{"formula": "Cu2CdSnTe4", "sg": "I-42m", "case": "+3% uniaxial strain along [110]", "xc": "DFT (r2SCAN)", "mean transverse strain [%]": -0.898}
{"formula": "Ag2 Mg1 Sc4 Zn1", "sg": "R-3m", "xc": "DFT-PBEsol", "volume [Å³ per atom]": 20}
{"formula": "Hf3 O8 W1", "sg": "P-4m2", "xc": "SevenNet-0 (machine-learned potential)", "volume [Å³ per atom]": 11}
{"formula": "B1 Ir6 Ti2", "sg": "Fm-3m", "xc": "AM05", "density of states within about 0.2 eV of the Fermi level [states/eV per atom]": 0.361}